Formula & Symmetry & System & Functional & Remark & Isotropic part of the nitrogen-14 hyperfine tensor [MHz] & Nitrogen-14 anisotropic hyperfine parameter (A∥ − a)/2 [MHz] & Voronoi spin population of the atom [electrons] \\
\hline
beta-Si3N4 & P63/m & Fe on Si's site, charge 0, spin 2, about Cs symmetry, nucleus: N with 2 Si at 1.73 to 1.74 Å and 1 Fe at 1.81 Å, 1.81 Å from the atom with the most spin & DD-PBE0 on HSE06 geometries & the ground state is unsure & -1.28 & -2.47 & -0.032 \\